DFT results

polar orthorhombic hafnia (space group Pca2₁), N_O, O site with 3 Hf ligands, mean bond length 2.10 Å, net spin moment 0 μB when the charge is +3 and 1 μB when it is +2 / DFT-r2SCAN (remark: it has rearranged away from the named sites; such values missed their lab check) / relaxation energy (charge +2, from the geometry of charge +3): 3.74 eV
(101) surface of α-cristobalite SiO₂ with a single-silanol density of 4.9 nm⁻², N atom (in C6H18MoN3; bonded to 2 C and Mo; accepting an H bond from O; one of 3 alike) of the adsorbed product of the step O-H* + Mo(NMe2)4 → O-Mo(NMe2)3* + HNMe2, surface concentration Γ = 0.61 nm⁻² / r2SCAN on r2SCAN+rVV10 geometries (remark: the product may have lower forms) / Bader charge of N (ground state): -1.19 e / Bader charge of N (with the core hole, counting its charge): -1.18 e / adsorbate's gain of Bader electrons with the core hole (which overstates the charge transfer): 0.15 / range of the initial-state N 1s shifts over the like atoms (highest less lowest): 0.23 eV
rutile SnO2 (space group P42/mnm), Hg on Sn's site, in its lowest form at each charge / DFT-r2SCAN (remark: not checked against measurements) / relaxation volume (charge +1, Fermi level at the valence band top): 1.5 Å³ / relaxation volume (charge +1, Fermi level at the conduction band bottom): 10.1 Å³
monoclinic zirconium dioxide (space group P2₁/c), nearest-neighbor Nb_Zr–Hᵢ pair, charge -1, spin 1/2, about C1 symmetry, nucleus: O with 3 Zr at 2.15 to 2.20 Å, 1 H at 2.26 Å and 1 Nb at 2.26 Å, 2.26 Å from the atom with the most spin / DFT-HSE06 (remark: the sign means little, as η is near 1) / quadrupole coupling eQVzz/h of ¹⁷O: 0.90 MHz / field-gradient asymmetry η: 0.96
a-GeSe₂, one HF molecule, at one supercell's bottleneck, with a closest H–Se contact of 2.14 Å and its centre 2.61 Å from the nearest atom of the empty host / rev-vdW-DF2 on r2SCAN+rVV10 geometries (remark: not checked against measurements; a learned potential made the glass) / barrier to permeation (highest point of the easiest path through the glass, relative to the free gas): 0.07 eV / barrier to diffusion (highest point of the easiest path through the glass, relative to the lowest site): 0.41 eV
amorphous In-Ga-Zn oxide (In:Ga:Zn = 2:1:1), O atom (bonded to 1 In, 1 Ga and 2 Zn; 3.08 Å from the defect) at an O vacancy with one H 2.9 Å away (charge -1; as H on metal; the missing O was bonded to 2 In, 1 Ga and 1 Zn; the metals nearest to the vacant site are Ga at 1.6 Å, In at 1.9 Å, Zn at 2.3 Å, In at 2.3 Å and Zn at 3.0 Å) / DFT-r2SCAN (remark: not checked against measurements; a learned potential made the glass; it may ionize in a larger cell; metals trap two of the electrons, and in HSE06 such forms are almost never as stable as charge +1; without the cell's charged background, about 0.2 eV higher per unit of positive charge; with the core hole its sign may differ) / initial-state O 1s binding-energy shift (relative to its element's mean in the defect-free film): -0.22 eV / initial-state O 1s binding-energy shift (relative to the same atom without the defect): -0.02 eV
aluminum nitride, Cr_Al, charge -1, spin 2, about C3v symmetry, nucleus: Cr with 4 N at 2.03 to 2.07 Å, part of the defect and with the most spin / DFT-HSE06 (remark: transition-metal guests' couplings missed their lab check; the orbital term is left out, and may be large) / isotropic ⁵³Cr hyperfine coupling a: 21.9 MHz / axial ⁵³Cr hyperfine coupling b (A∥ = a + 2b): 6.56 MHz
β-Ga2O3 (space group C2/m), Al on Ga's site next to Li on Ga's site, charge -1, spin 1/2, on the Ga site with 4 O at a mean 1.84 Å and the Ga site with 6 O at a mean 2.00 Å, about C1 symmetry, nucleus: Ga with 6 O at 1.84 to 2.15 Å, 4.28 Å from the atom with the most spin / DFT-HSE06 / quadrupole coupling eQVzz/h of ⁶⁹Ga: -27.8 MHz / field-gradient asymmetry η: 0.66 / net spin on the atom (in its Voronoi cell): 0.000 electrons
Ru2Al3 (space group I4/mmm), Pd on Ru's site, rich limits set by the pure elements or spontaneous vacancies, ignoring other compounds / PBEsol on r2SCAN geometries (remark: not checked against measurements) / solution energy (Ru-rich, Pd from bulk Pd): -0.50 eV / solution energy (Al-rich, Pd from bulk Pd): -2.18 eV
a shorted capacitor of wurtzite Al0.67Sc0.33N (0001) on Pt(111) and under Hf-ended HfN(111), 8 cation planes thick, ordered alloy with zigzag chains of the rarer cation, fcc Pt and rock-salt HfN strained to fit the film, abrupt single-domain model, polarized away from the top interface, planes counted from the interface that the polarization points away from / r2SCAN+rVV10 (remark: not checked against measurements) / density of states at the Fermi level in cation plane 1: 0.053 per eV per cation / density of states at the Fermi level in cation plane 2: 0.0043 per eV per cation / density of states at the Fermi level in cation plane 3: 0.00054 per eV per cation / density of states at the Fermi level in cation plane 4: 7.4e-05 per eV per cation / density of states at the Fermi level in cation plane 5: 0.00026 per eV per cation / density of states at the Fermi level in cation plane 6: 0.00067 per eV per cation
a-InGaZnO₄ (cooling rate 3 K/ps), O atom (bonded to 1 In, 1 Ga and 1 Zn; 3.51 Å from the defect) at an O vacancy (charge 0; the missing O was bonded to 1 In, 1 Ga and 1 Zn; nearest metals Zn at 1.5 Å, In at 1.6 Å, Ga at 2.6 Å, Ga at 3.3 Å and In at 3.7 Å) / DFT-r2SCAN (remark: not checked against measurements; a learned potential made the glass; with the core hole its sign may differ) / initial-state O 1s binding-energy shift (relative to its element's mean in the defect-free film): 0.03 eV / initial-state O 1s binding-energy shift (relative to the same atom without the defect): -0.16 eV
Ir(100) + 6.8 N/nm² (adsorbed on the bare surface), removal of one surface atom as Ir(g), 1.18 nm² supercell / r2SCAN+rVV10 (remark: not checked against measurements; an upper bound) / removal energy (at the easiest site found, with any ligands taken from the surface): 8.19 eV
a single Sn adatom on Re(0001) / r2SCAN+rVV10 / distance to the nearest Re atom (at its lowest site): 2.78 Å / height above the clean surface's outermost atom (at its lowest site): 2.30 Å / Bader charge (at its lowest site): 0.29 e / magnitude of its Hirshfeld spin moment (at its lowest site): 0.00 μB / energy in the hcp hollow less that in the fcc hollow: 0.134 eV
Si-Si bond cleavage in SiF₃-SiH(SiH₃)₂ (a cluster model of silicon) by HF₂⁻ in aqueous solution, 3 additional explicit water molecules, 1 M etchant, associative mechanism / LC-ωPBE-D3(BJ)/SMD//B3LYP-D4 (remark: this method missed its lab check) / Gibbs energy of the reactant complex relative to the separated reactants (25 °C): 30.0 kJ/mol / Gibbs energy of the first intermediate relative to the separated reactants (adduct, 25 °C): -19.7 kJ/mol / Gibbs energy of the second transition state relative to the separated reactants (Si-F forms and H transfer, 25 °C): 13.4 kJ/mol / Gibbs energy of the second intermediate relative to the separated reactants (adduct, 25 °C): -2.0 kJ/mol / Gibbs energy of the third transition state relative to the separated reactants (Si-Si breaks and 2 H transfers, 25 °C): 48.4 kJ/mol / Gibbs energy of the product complex relative to the separated reactants (25 °C): -124.8 kJ/mol
additional N atom in a-Ru₇₀Ta₃₀, in one cell, at the most stable site, with nearby atoms Ru 2.03, Ta 2.06, Ta 2.07, Ta 2.17, Ru 2.24 Å away / DFT-r2SCAN (remark: a learned potential made the glass) / vibrational frequency of N in the fixed host (lowest of three modes): 276 cm⁻¹ / vibrational frequency of N in the fixed host (middle of three modes): 547 cm⁻¹ / vibrational frequency of N in the fixed host (highest of three modes): 627 cm⁻¹
zinc(II) oxide, nearest-neighbor Cu_Zn–Liᵢ pair, +1 charge state, S = 1/2, symmetry close to C1 / DD-PBE0 on HSE06 geometries / net spin on all the Cu atoms: 0.76 electrons / net spin on all the Li atoms: 0.00 electrons / net spin on all the O atoms: 0.23 electrons / net spin on all the Zn atoms: 0.01 electrons
silicon, W_Si, charge -1, spin 1/2, about D2d symmetry, nucleus: W with 4 Si at 2.41 Å, part of the defect and with the most spin / r2SCAN on HSE06 geometries (remark: transition-metal guests' couplings missed their lab check; the orbital term is left out, and may be large; the isotropic part lacks core polarization; in a test radical the isotropic part was over 25% off the all-electron value) / axial ¹⁸³W hyperfine coupling b (A∥ = a + 2b): 9.17 MHz
Cu (space group Fm-3m), Rh-F pair (Rh on Cu's site and F on Cu's site), 108-site supercell, 2.97 Å apart, on lattice sites 2.53 Å apart, sharing no host neighbours / PBEsol on rescaled r2SCAN geometries (remark: the same calculation in r2SCAN missed its lab check on indium's pairs in Cu and Ag) / binding energy (positive if they attract): -0.136 eV
monolayer MoS2, with one top S in 16 missing, etch step COF2(g) → COF (near the surface, with no covalent bond to it) + F (on 3 Mo) (COF2 breaking its C-F bond), 1.40 nm² cell / r2SCAN+rVV10 (remark: charges from the smooth valence density) / Bader charge of the reacting Mo atom at the transition state: 1.25 e / Bader charge of the reacting S atom at the transition state: -0.66 e / Bader charge of the reacting C atom at the transition state: 1.96 e / Bader charge of the reacting F atom at the transition state: -0.64 e
AlH₃(N(CH₃)₃)* → AlH₂(N(CH₃)₃)* + H* on Ru(0001) precovered with 11.8 F per nm², supercell area of 1.02 nm² / harmonic transition-state theory on RPBE//rev-vdW-DF2 (remark: the saddle has no imaginary mode on a rigid slab; any barrier to entering the layer is left out; the saddle is mainly another motion than the bond's breaking; may be too fast, as any rise to the separated fragments isn't counted) / log10 of the reaction probability per collision from the gas (300 °C, if the layer doesn't block it): 0.0
hydrogenated amorphous silicon (a-Si:H) containing 10% hydrogen (H₁₂Si₁₀₈ supercell), reaction Si-H + HBr → Si-Br + H2 of one molecule with one Si-H bond, d(Si–H) = 1.49 Å, site selected for a low-lying TS, Si attacked (Si–H 1.49 Å, Si–Si 2.32, 2.32, 2.35 Å), H leaving (bonded to 1 Si) / r2SCAN+rVV10 (remark: barely checked against measurements; a learned potential made the glass; other bonds change too; some cells of the glass have a lower form; probably about 0.2 eV too low, to judge by coupled cluster on molecules; the highest of 3 saddles; a higher saddle may lie on the way) / transition-state energy (relative to the free gas and the empty glass): 0.06 eV
the reaction SiFI2* → SiFI* + I* on Mo/Si-terminated tetragonal MoSi2(110) / RPBE//rev-vdW-DF2 / activation barrier from the adsorbed reactant: 0.15 eV
a-InGaZnO (In:Ga:Zn = 2:1:3), O atom (bonded to 1 Ga and 3 Zn; 2.92 Å from the defect) at interstitial H (charge +1; as a hydroxyl; nearest metals Ga at 2.4 Å, Zn at 2.6 Å, Zn at 2.7 Å, In at 2.7 Å and Ga at 3.0 Å) / LAK on r2SCAN geometries (remark: such values missed their lab check; a learned potential made the glass; the sign means little, as η is near 1) / quadrupole coupling C_Q of ¹⁷O: 1.95 MHz
SiH₂(CH₃)₂(ads) on W(110) / RPBE//rev-vdW-DF2 (remark: the same calculation in rev-vdW-DF2 missed its lab check) / adsorption energy (negative if bound): -1.39 eV / formation energy (against CH4(g), SiH4(g) and H2(g)): -0.74 eV
Ti(OiPr)4 adsorbed on bare GaN(10-10), non-dissociative adsorption, θ = 0.55 nm⁻² / r2SCAN+rVV10 / deformation energy of the surface: 0.68 eV / deformation energy of the adsorbate: 2.62 eV / interaction energy of the deformed adsorbate and surface: -7.59 eV / nonlocal dispersion term of the adsorption energy: -1.10 eV
Ce-doped antipolar orthorhombic Pbca Hf₀.₅Zr₀.₅O₂ with 6.25% of the cation sites occupied by Ce, ε_xx = ε_yy = +3% referred to the polar phase's (001) plane, this phase's own lowest-energy orientation, one SQS realization, Hf₁₅Zr₁₅Ce₂O₆₄ / r2SCAN+rVV10 / effective coordination number of Ce: 6.7 / mean bond length of Ce: 2.285 Å / effective coordination number of Hf: 6.8 / mean bond length of Hf: 2.159 Å / effective coordination number of Zr: 6.8 / mean bond length of Zr: 2.172 Å
zircon-type hafnium orthosilicate, Ni_Hf, charge -2, spin 1, about C2v symmetry, nucleus: Si with 4 O at 1.61 to 1.63 Å, 2.71 Å from the atom with the most spin / DD-PBE0 on HSE06 geometries (remark: the isotropic part lacks core polarization) / isotropic ²⁹Si hyperfine coupling a: 1.76 MHz / axial ²⁹Si hyperfine coupling b (A∥ = a + 2b): -0.68 MHz
zinc-blende ZnS (space group F4̄3m), V_S, total magnetization (μB): 1 for q = -1, 0 for q = -2 / DD-r2SCAN + one-dimensional multiphonon theory with HSE06 coupling (remark: other routes probably dominate; such values missed their lab check badly, and real capture can be far faster) / direct multiphonon capture cross-section at 300 K (electron capture at charge -1): 1.8e-19 cm²
nickel disilicide (space group Fm3̄m), Na_Si / PBEsol on r2SCAN geometries (remark: not checked against measurements) / solution energy (against bulk Na and bulk Si): 1.34 eV
the reaction SiH3Cl* → SiH2Cl* + H* on Co/Si-terminated CoSi(100) precovered with 2.6 acac per nm², 1.56 nm² cell, acac: acetylacetonate / harmonic transition-state theory on r2SCAN+rVV10//rev-vdW-DF2 (remark: the same calculation in rev-vdW-DF2 missed its lab check on clean surfaces' barriers; the barrier may be too high, as the path starts above the reactants' lowest state; the slab's lower magnetic state isn't used) / log10 of the forward rate constant in s⁻¹ (200 °C): 9.4 / log10 of the forward rate constant in s⁻¹ (300 °C): 10.1 / log10 of the forward rate constant in s⁻¹ (400 °C): 10.6 / log10 of the backward rate constant in s⁻¹ (300 °C, per site at unit coverages): 5.9 / log10 of the reaction probability per collision from the gas (300 °C, if the layer doesn't block it): -0.8
hydrogenated amorphous silicon carbide (SiC:H) with 42% H (modelled as Si40C44H60), reaction Si-C + HBr → Si-Br + H-C of one molecule with one Si-C bond, at one 1.88 Å bond picked as typical, with the attacked Si bonded to 4 C, and the leaving C to 2 H and 2 Si at angles of 107°, 108° and 111° to the bond / r2SCAN+rVV10 (remark: not checked against measurements; the glass is a bond-switching model) / energy of the molecule beside the bond before it reacts (relative to the free gas and the empty glass): -0.30 eV
intermediate in the gas-phase exchange of ligands between Ti(CH₃)₂Cl₂ and Al(CH₃)₃ to give Ti(CH₃)₃Cl and Al(CH₃)₂Cl, S = 0, new bonds formed and old bonds not yet broken / ωB97M-V//ωB97X-D3(BJ) (remark: not checked against measurements) / enthalpy at 298 K relative to the separated reactants: -30.7 kJ/mol